When a neutral oxygen monovacancy (V_{O}) in Cu7BiO12 [Im-3, No. 204] (40-atom host supercell, chemical potentials taken from the elemental phases) is calculated with DFT-LDA (remark: doubtful: it includes the strain energy of another functional's geometry), the defect formation enthalpy ΔHf is 1.4 eV.
We ran TM on Au4In3Sb [Cm] and found that its electronic density of states near the Fermi level (within about 0.4 eV) is 0.342 states/eV per atom.